Calculated properties

| compound | space group | case | theory | remark | result |
|---|---|---|---|---|---|
| Mg6ZnCdO8 | Cm | - | PW91 | - | mean electron effective mass 0.29 m_e |
| BaSrTiMnO6 | Pmmm | - | PBEsol | - | mean distance from Ba to its 12 nearest neighbours 2.766 Å |
| LiNbO3-type MgSiO3(11-20) slab | - | 4.8 Å slab | r²SCAN+rVV10 | - | ionization energy 6.57 eV |
| β-AlGaO3(100) slab | - | 17.7 Å slab | PBEsol | doubtful: it includes the strain energy of another functional's geometry | surface energy 0.80 J/m2 |
| ScY2AlO6(11-20) slab | P-6m2 | 7.1 Å slab | PBE | - | ionization energy 5.11 eV |
| TiIrSi2(001) slab | P2_1/m | 6.0 Å slab | r2SCAN | - | mean distance to the nearest neighbour 2.392 Å; distance between the film's outermost nuclei 5.281 Å; shortest distance between two atoms 2.348 Å |
| Zn5S3Se2(11-20) slab | R3m | 7.6 Å slab | LDA | - | surface energy 0.54 J/m2 |
| TaWSSe3 | P3m1 | Nb dopant on a W site, dopant: Nb, 11.1% | PBE+D3(BJ) | - | lattice constant a 3.329 Å; lattice constant c 12.51 Å; mean distance from the doped site to its 6 nearest neighbours 2.532 Å; change in volume per atom 0.291 % |